Calculated properties

r²SCAN on r²SCAN+rVV10 geometries predicts that a surface O atom (bonded to Si, and to Hf of the adsorbate; 0.3 Å below the adsorbate-free surface's top heavy atom) beside the adsorbed product of the step O-HfCl3* + HCOOH → O-HfCl2(O2CH)* + HCl (earlier: HfCl4 binds at O-H and loses Cl as HCl) on OH-terminated α-cristobalite SiO2(101) bearing 4.9 single Si–OH groups per square nanometer (surface coverage 0.61 nm⁻²) (remark: the product may have lower forms) has a Bader charge of O (ground state) of -1.43 e and a Bader charge of O (with the core hole, counting its charge) of -0.82 e.